Crystal  Symmetry  Functional  Remark  Highest phonon wavenumber at q = 0 (without LO–TO splitting) [cm⁻¹]
TiNbGe2As2  P4mm  SevenNet-0 (machine-learned potential)  without LO-TO splitting  255